α-quartz silicon dioxide, point defect $\mathrm{Cd_{Si}}$, charge +1, spin 3/2, about C1 symmetry, nucleus: O with 2 Si at 1.61 to 1.63 Å, 5.04 Å from the atom with the most spin by DFT-HSE06 (remark: a lower, rearranged state exists) => site-projected net spin of p character (PAW sphere) 0.094 electrons
HfZrO4 (Pc), F on O's site next to F on O's site, polar orthorhombic phase, Hf and Zr in alternate (001) planes, charge -1, spin 1/2, on the O site with 1 Hf and 2 Zr at a mean 2.11 Å and the O site with 1 Hf and 2 Zr at a mean 2.11 Å, about C1 symmetry, nucleus: O with 2 Hf at 2.12 to 2.23 Å and 2 Zr at 2.12 to 2.26 Å, 3.85 Å from the atom with the most spin by DFT-HSE06 (remark: this charge is never the stable one) => site-projected net spin of p character (PAW sphere) 0.014 electrons
rutile TiO2 (P42/mnm), Al on Ti's site next to F on O's site, charge -1, spin 1/2, about C1 symmetry, nucleus: O with 3 Ti at 1.88 to 2.04 Å, 2.04 Å from the atom with the most spin, mean of 2 alike by DFT-HSE06 => site-projected net spin of p character (PAW sphere) -0.006 electrons
beta-Ga2O3 (C2/m), Tc on Ga's site, charge +3, spin 1/2, on the Ga site with 4 O at a mean 1.84 Å, about Cs symmetry, nucleus: O with 1 Tc at 1.73 Å and 2 Ga at 2.19 to 2.20 Å, 1.73 Å from the atom with the most spin by DFT-HSE06 => site-projected net spin of p character (PAW sphere) 0.054 electrons
m-hafnia, $\mathrm{Vac_{O}}$-$\mathrm{Sr_{Hf}}$ complex, charge -1, spin 1/2, on the O site with 3 Hf at a mean 2.08 Å, about C1 symmetry, nucleus: O with 3 Hf at 2.06 to 2.13 Å, 2.13 Å from the atom with the most spin by DFT-HSE06 => site-projected net spin of p character (PAW sphere) 0.010 electrons
β-silicon nitride, $\mathrm{Si_{N}}$-$\mathrm{Mg_{Si}}$ complex, charge -2, spin 1/2, on the N site with 3 Si at a mean 1.74 Å, about Cs symmetry, nucleus: N with 2 Si at 1.64 to 1.65 Å and 1 Mg at 1.89 Å, 3.68 Å from the atom with the most spin by DFT-HSE06 => site-projected net spin of p character (PAW sphere) 0.008 electrons
α-aluminum oxide, $\mathrm{Mg_{Al}}$-$\mathrm{C_{O}}$ complex, charge 0, spin 1/2, about C1 symmetry, nucleus: O with 4 Al at 1.83 to 1.98 Å, 2.5 Å from the atom with the most spin by DFT-HSE06 => site-projected net spin of p character (PAW sphere) 0.045 electrons
monoclinic zirconium dioxide, $\mathrm{Sc_{Zr}}$-$\mathrm{N_{O}}$ complex, charge +1, spin 1/2, on the O site with 3 Zr at a mean 2.09 Å, about C1 symmetry, nucleus: O with 2 Zr at 2.03 to 2.12 Å and 1 Sc at 2.12 Å, 2.65 Å from the atom with the most spin by DFT-HSE06 => site-projected net spin of p character (PAW sphere) 0.016 electrons